Simulation summary

Q: What does r²SCAN+rVV10 give for a 5-layer stack of WSe2 in AbA CaC AbA BaB AbA stacking (stacking written from the bottom layer up, anion sites capitalized) (remark: not checked against measurements)?
A: The atom-averaged electrostatic potential of layer 5 minus that of layer 4 (counting from the bottom) is -7.2 mV and the upward e⁻ transfer (layer 4 → layer 5) is 0.10 ×10¹² cm⁻².

Q: What does r²SCAN+rVV10 give for a 5-layer stack of WS2 in AbA BaB AcA CaC AcA stacking (sites lettered from the bottom, anions in capitals) (remark: not checked against measurements)?
A: The atom-averaged electrostatic potential of layer 5 minus that of layer 4 (counting from the bottom) is -7.0 mV and the upward e⁻ transfer (layer 4 → layer 5) is 0.07 ×10¹² cm⁻².

Task: estimate the r²SCAN+rVV10 result for a 5-layer stack of MoS2 in AbA BcB CaC AcA CaC stacking (stacking written from the bottom layer up, anion sites capitalized) (remark: not checked against measurements).
Answer: atom-averaged electrostatic potential of layer 5 minus that of layer 4 (counting from the bottom) -7.5 mV and upward e⁻ transfer (layer 4 → layer 5) 0.07 ×10¹² cm⁻²

Task: estimate the r²SCAN+rVV10 result for a 5-layer stack of BN in Ab Bc Ca Ab Ba stacking (stacking written from the bottom layer up, anion sites capitalized) (remark: not checked against measurements).
Answer: atom-averaged electrostatic potential of layer 5 minus that of layer 4 (counting from the bottom) -22.5 mV and upward e⁻ transfer (layer 4 → layer 5) 0.17 ×10¹² cm⁻²